{"compound": "adlayer of cymene on Ru(10-11)", "system": "1.59 nm² cell, cymene: p-cymene", "method": "r²SCAN+rVV10//rev-vdW-DF2", "remark": "not checked against measurements; a forced packing, past saturation", "average adsorption energy per adsorbate at a coverage of 2.5 nm⁻² (negative if bound) [eV]": -2.20}
{"compound": "bare Ir(111)", "system": "Si atom (in ClSi; bonded to Cl, and to 3 Ir of the surface) of reacted SiCl2 (split into ClSi (on Ir) and Cl (on Ir)), coverage 0.98 per nm²", "method": "PBEsol ΔSCF on r²SCAN+rVV10 geometries", "remark": "its lab check passed, but had no case like this; other products may be lower", "silicon 2p3/2 electron binding energy below the Fermi level after calibration against a single experimental peak [eV]": 99.92}
{"compound": "the aqueous equilibrium [Ti(OH)4(H2O)2] + H3P2O7⁻ + H⁺ ⇌ [TiO(H2P2O7)(H2O)3] + 2 H2O", "system": "ligand, in any protonation state: pyrophosphate", "method": "DLPNO-CCSD(T)/CBS//B3LYP-D4 plus ωB97M-V/SMD solvation with no outer waters and a literature proton hydration energy", "remark": "not checked against measurements, and ωB97M-V/SMD's mean absolute error on binding constants is 8.1 log units", "log Keq at 25 °C": 26.0}
{"compound": "the gas-phase ion-pair formation e⁻ + Si(NH2)(OMe)2 → Si(OMe)2⁺ + NH2⁻ + e⁻", "method": "B2GP-PLYP-D3(BJ)//ωB97X-D3(BJ)", "remark": "not checked against measurements", "thermodynamic threshold energy at 0 K [eV]": 10.22}
{"compound": "a-Ga₂O₃:O_i", "system": "at a site where it rests at charge 0 as a peroxide ion, with O bonded to Ga at 1.93 Å, Ga at 1.95 Å, and O bonded to Ga at 1.93 Å", "method": "HSE06 (relaxed in HSE06)", "remark": "a learned potential made the glass; not checked against measurements, and a related check on crystals missed; the RPA puts such levels lower in energy; one site in one model", "transition level ε(0/2-) measured down from the CBM [eV]": 1.26}
{"compound": "crystalline HfF₄", "space_group": "C2/c", "system": "etch reaction HfF4(s) + 3 CH4(g) → HfF(CH3)3(g) + 3 HF(g)", "method": "RPBE//r²SCAN+rVV10", "remark": "only r2SCAN+rVV10 has a lab check's verdict", "overall energy of reaction per atom etched [eV]": 7.50}
{"compound": "reactant complex of the gas-phase abstraction Ir(MeCp)(chd) + H → Ir(cyclo[C(CH2)CHCHCHCH])(chd) + H2", "system": "doublet; chd: 1,3-cyclohexadiene", "method": "PW6B95-D3(BJ)//ωB97X-D3(BJ)", "remark": "not checked against measurements", "enthalpy at 298 K with respect to the infinitely separated reactants [kJ mol⁻¹]": 2.6}
{"compound": "rutile TiO2 with 1 Sn for Ti in 8 formula units", "system": "(101) film clamped to the lattice of RuO2, space group P-1, the ideal rutile cell's axes", "method": "DFT-LDA", "remark": "not checked against measurements; for one orientation of the dopants", "unit-cell dimension a [Å]": 4.589, "unit-cell dimension b [Å]": 4.430, "unit-cell edge length c [Å]": 2.968, "volume per f.u. [Å³]": 30.16, "max(abs(α − 90°), abs(β − 90°), abs(γ − 90°)) [°]": 1.6}
{"compound": "*CH₃CH₂CH₂CH → *CH₃CH₂CH₂C + *H on CoSi₂(111) (Si-terminated)", "method": "r²SCAN+rVV10//rev-vdW-DF2", "remark": "the same calculation in rev-vdW-DF2 missed its lab check", "activation energy from the adsorbed reactant [eV]": 1.35}
{"compound": "Si(CH₃)₂(OC(CH₃)(CHC(CH₃)(O)))* dissociation to CH₃* + Si(CH₃)(OC(CH₃)(CHC(CH₃)(O)))* on the (110) facet of molybdenum", "method": "optB88-vdW//rev-vdW-DF2", "remark": "the same calculation in rev-vdW-DF2 missed its lab check", "activation energy from the adsorbed reactant [eV]": 0.50}
{"compound": "Ge(100)-p(2×2) (bare surface, buckled dimers)", "system": "SiHCl3 adsorbed, A = 1.28 nm² per cell", "method": "HSE06-D3(BJ)//r²SCAN+rVV10", "remark": "not checked against measurements", "non-dissociative adsorption energy (negative if bound) [eV]": -0.68}
{"compound": "Si(111) with singly terminated top-layer atoms (5.2 per nm² carrying Cl instead of H, any others keeping H)", "system": "recoil ejection of SiCl from the surface, recoil group: whole SiCl, direction: outward normal, Si-Si bonds to surface: 3, depth of group's Si below highest atom: 2.07 Å, cell: 1.15 nm², temperature: 0 K", "method": "RPBE on r²SCAN geometries", "remark": "the same calculation in r2SCAN missed its lab check on differences between elements' cohesive energies", "ΔE for removal of neutral SiCl to infinity (all atoms frozen) [eV]": 5.21}
{"compound": "gas-phase reaction Si(NMe2)3(OEt) → Si(NMe2)3 + OEt", "method": "a collision-limit estimate on r²SCAN-D4//PBE0-D3(BJ)", "remark": "not checked against measurements", "upper limit of log10 k∞ (k∞ in s⁻¹) at 200 °C": -30.3, "upper limit of log10 k∞ (k∞ in s⁻¹) at 300 °C": -21.4, "upper limit of log10 k∞ (k∞ in s⁻¹) at 400 °C": -15.1}
{"compound": "amorphous SiO2 with 4.1 OH per nm²", "system": "reaction [C2H3O2]* + Ru(EtCp)(NC4H4) → EtCp* + [C2H3O2]Ru(NC4H4) (Ru(EtCp)(NC4H4) = (ethylcyclopentadienyl)(pyrrolyl)ruthenium) at a full inhibitor layer of acetic acid (bound by AcOH + OH* → C2H3O2* + H2O; 3.4 per nm²), less one molecule per cell,, 1.45 nm² cell", "method": "optB88-vdW//r²SCAN+rVV10", "remark": "not checked against measurements; one patch of a glass that a learned potential made; the slab has a lower form", "reaction energy with the products still adsorbed, referenced to the separated reactants [eV]": 0.94, "E(separated products) − E(separated reactants) [eV]": 2.62}
{"compound": "fluorinated bixbyite Y₂O₃(111) with 9.3 F/nm²", "system": "etch step *YF3 + HCl(g) → *YF3-Cl + H (on 1 O) (HCl splitting its H-Cl bond), surface area of 1.94 nm² per cell", "method": "rev-vdW-DF2//r²SCAN+rVV10", "remark": "not checked against measurements; the surface has many forms, and lower ones may exist", "reaction energy referenced to the separated reactants [eV]": -1.31}
{"compound": "ruthenium aluminide", "space_group": "Pm3̄m", "system": "silver diffusion by exchange with a vacancy, substituting for Al, as a complex with a vacant Al site", "method": "RPBE on r²SCAN geometries", "remark": "not checked against measurements; a structure wasn't relaxed in its final electronic state; a lower, disordered structure isn't counted; an upper bound; activation energies built on it missed their lab check", "migration barrier in all three dimensions [eV]": 3.14, "E_saddle,max (solute hops) − E_min (solute–vacancy pair) [eV]": 0.73}
{"compound": "the aqueous cleavage of the Ge-O bond of Ge(OH)3-OSiH3 (a cluster model of SiGe's oxide) by NH3", "system": "3 further explicit waters, etchant at 1 mol/L, associative path", "method": "PBE0-D3(BJ)/SMD//B3LYP-D4", "remark": "this method missed its lab check; the change with temperature is unreliable", "log10 k (Eyring, per bond, k in s⁻¹, 80 °C, 1 M etchant)": 0.9}
{"compound": "gaseous Pt(CO)2(NCMe)⁻", "system": "doublet, in loosely held pieces, anion of: (acetonitrile)dicarbonylplatinum", "method": "ωB97X-D3(BJ)", "minimum internuclear distance r_min(Pt–C) [Å]": 1.886, "Pt–N distance [Å]": 6.025}
{"compound": "gaseous CoHCl⁻", "system": "anion of: chlorohydridocobalt", "method": "ωB97M-V//ωB97X-D3(BJ)", "spin multiplicity of the ground state": 3}
{"compound": "solid Co(C13H14) (C13H14 has SMILES c1c[cH-]c(CCCc2ccc[cH-]2)c1)", "system": "molecular crystal, space group Pc, 2 formula units per primitive cell", "method": "r²SCAN-D4//rev-vdW-DF2", "remark": "the same calculation in rev-vdW-DF2 missed its lab check on differences between like compounds", "sublimation energy excluding zero-point and thermal contributions [kJ mol⁻¹]": 94.2, "ΔH_subl at 298 K (est., static energy less 2RT) [kJ mol⁻¹]": 89.2, "D4 dispersion correction to the static sublimation energy [kJ mol⁻¹]": 58.8}
{"compound": "zirconium nitride", "space_group": "Fm3̄m", "system": "unsupported 0.4-nm-thick nanosheet with (111) faces, made, 3-atomic-layer slab, Zr termination on both surfaces, 300 K, current ∥ [12̄1]", "method": "PBEsol on rescaled r²SCAN geometries", "remark": "not checked against measurements", "ballistic conductance per unit width at E − EF = -0.2 eV [G₀/nm]": 7.54, "ballistic conductance per unit width at E − EF = -0.1 eV [G₀/nm]": 7.17, "ballistic conductance per unit width at E − EF = +0.1 eV [G₀/nm]": 6.54, "ballistic conductance per unit width at E − EF = +0.2 eV [G₀/nm]": 6.61}
{"compound": "Si(001)-(2×1)-H surface", "system": "reaction H* + H* → H2(g) (recombinative desorption) at facing atoms of two dimer rows (Si-H and Ge-H), A = 2.36 nm² per surface cell", "method": "HSE06-D3(BJ)//r²SCAN+rVV10", "remark": "not checked against measurements; the path was followed in a higher electronic state", "reaction energy with products still adsorbed [eV]": 2.02, "desorption energy E_des (gaseous product) [eV]": 0.07}
{"compound": "H₃PO₄-mediated Si–Ge bond hydrolysis in SiH₂(GeH₃)–GeH₃ (SiGe cluster model) in water", "system": "1 M etchant, 3 more waters treated explicitly, direct channel with no intermediate adduct, distinct from the lowest-lying path found", "method": "r²SCAN-D4/SMD//B3LYP-D4", "remark": "this method missed its lab check; ωB97M-V's barriers for Ge and SiGe are far above those from measured etch rates", "largest free energy barrier at 25 °C measured from the reactants or any preceding minimum [kJ mol⁻¹]": 124.6}
{"compound": "a vacancy of O at the 180° domain wall on (010) in polar orthorhombic (Pca21) HfO2", "system": "with the tetragonal pattern reversed and the polar layers in register, which is locally Pbca, at +1% biaxial strain across the polar axis, charge +2, defect at (0.25, 0.25, 0.25) of the non-polar parent's cell, 4-fold O site, one defect per 53 Å² of wall", "method": "r²SCAN on r²SCAN+rVV10 geometries", "remark": "not checked against measurements; uncorrected for its images' field, which can attract the wall", "binding energy of the defect to the domain wall, positive for attraction [eV]": 0.001, "unsigned energy difference of the defect between the two domains [eV]": 0.001}